DFT results

HSE06 gives the Ca-Zn pair (Ca_{Al}–Zn_{Al}) in AlN (charge +1, spin 3/2, about Cs symmetry, nucleus: Ca with 5 N at 2.19 to 2.74 Å, part of the defect, 2.22 Å from the atom with the most spin) (remark: a state with opposed spins is lower; the ground state is unsure; the isotropic part lacks core polarization) an isotropic ⁴³Ca hyperfine coupling a of -22.3 MHz and an axial ⁴³Ca hyperfine coupling b (A∥ = a + 2b) of 2.50 MHz.
PBEsol on HSE06 geometries predicts that the Ca-N pair (Ca_{Hf}–N_{O}) in monoclinic HfO₂ (P2₁/c) (charge -2, spin 1/2, on the O site with 4 Hf at a mean 2.20 Å, about C1 symmetry, nucleus: Ca with 6 O at 2.18 to 2.36 Å and 1 N at 2.48 Å, part of the defect, 2.48 Å from the atom with the most spin) (remark: the isotropic part lacks core polarization) has an isotropic ⁴³Ca hyperfine coupling a of -4.45 MHz and an axial ⁴³Ca hyperfine coupling b (A∥ = a + 2b) of -2.40 MHz.
r²SCAN on HSE06 geometries gives the Ca-Ge pair (Ca_{Y}–Ge_{Y}) in cubic O₃Y₂ (Ia3̄) (charge +1, spin 1/2, on the Y site with 6 O at a mean 2.28 Å and the Y site with 6 O at a mean 2.28 Å, about C1 symmetry, nucleus: Ca with 6 O at 2.32 to 2.60 Å, part of the defect, 2.38 Å from the atom with the most spin) (remark: the isotropic part lacks core polarization) an isotropic ⁴³Ca hyperfine coupling a of 3.01 MHz and an axial ⁴³Ca hyperfine coupling b (A∥ = a + 2b) of -0.08 MHz.
HSE06 gives the Ca-F pair (Ca_{Al}–F_{O}) in α-Al₂O₃ (charge -1, spin 1/2, about C1 symmetry, nucleus: Ca with 5 O at 2.08 to 2.36 Å and 1 F at 2.09 Å, part of the defect, 3.23 Å from the atom with the most spin) (remark: this charge is never the stable one; the isotropic part lacks core polarization) an isotropic ⁴³Ca hyperfine coupling a of -45.7 MHz and an axial ⁴³Ca hyperfine coupling b (A∥ = a + 2b) of -3.78 MHz.
HSE06 gives Ca on Ga's site next to Sc on Ga's site in wurtzite GaN (P63mc) (charge 0, spin 1/2, about C1 symmetry, nucleus: Ca with 4 N at 2.19 to 2.25 Å, part of the defect, 2.25 Å from the atom with the most spin) (remark: the isotropic part lacks core polarization) an isotropic ⁴³Ca hyperfine coupling a of -13.5 MHz and an axial ⁴³Ca hyperfine coupling b (A∥ = a + 2b) of -7.17 MHz.
HSE06 predicts that the Ca-Cl pair (Ca_{Zr}–Cl_{O}) in monoclinic O₂Zr (P2₁/c) (charge -2, spin 1/2, on the O site with 3 Zr at a mean 2.09 Å, about C1 symmetry, nucleus: Ca with 6 O at 2.21 to 2.45 Å and 1 Cl at 2.66 Å, part of the defect, 3.63 Å from the atom with the most spin) (remark: the isotropic part lacks core polarization) has an isotropic ⁴³Ca hyperfine coupling a of 0.16 MHz and an axial ⁴³Ca hyperfine coupling b (A∥ = a + 2b) of 0.05 MHz.